First-principles data

[Stillinger-Weber (force field)] HgTe (space group F-43m): energy relative to the P42/mnm phase = -71.29 meV per atom
[LDA] C4H6N4O3S2 (space group P-1), -0.5% biaxial strain in the (100) plane: computed lowest direct band-gap energy E_dir = 3.370 eV
[mBEEF] In3NSb2 (space group Cm, monoclinic) (remark: doubtful: it includes the strain energy of another functional's geometry): E_form = 0.24 eV/atom
[r²SCAN] PdAu3Sn6 (space group P3m1): volume = 23.7 Å^3/atom